Computed values

compound & symmetry & system & method & remark & E$_{surf}$ [J/m²] & experiment \\
\hline
MnP-type palladium monogermanide & Pnma, No. 62 & (0 0 1) slab, slab thickness = 12.7 Å & PET-MAD-S 1.6 (machine-learned potential) & - & 1.21 & - \\
WMo3 & R-3m & (0001) surface, 3.6 Å film & DFT (PBE) & doubtful: it includes the strain energy of another functional's geometry & 3.13 & - \\
calcium digermanide & P6$_{3}$mc, No. 186 & (11$\bar{2}$0) slab, slab thickness = 6.0 Å & DFT (PBEsol) & - & 0.86 & - \\
ω-titanium & - & (0001) slab, slab thickness = 6.5 Å & DFT-LDA & doubtful: it includes the strain energy of another functional's geometry & 2.22 & Ti (phase not stated): mean surface energy = 1.69 J/m² (at the melting point) \\
half-Heusler TaFeSb & F$\bar{4}$3m, No. 216 & (1 1 0) slab, slab thickness = 10.5 Å & SCAN & doubtful: it includes the strain energy of another functional's geometry & 2.36 & - \\
In$_{3}$Ga$_{2}$P$_{4}$As & Imm2, No. 44 & (0 1 0) slab, slab thickness = 8.1 Å & DFT-LDA & doubtful: it includes the strain energy of another functional's geometry & 0.83 & - \\
tellurium & Pm$\bar{3}$m, No. 221 & (1 1 1) slab, slab thickness = 10.9 Å & DFT (PBEsol) & - & 0.35 & - \\
chromium diantimonide & Pnnm, No. 58 & (0 1 0) slab, slab thickness = 3.4 Å & DFT (PBEsol) & not the ground state & 0.87 & - \\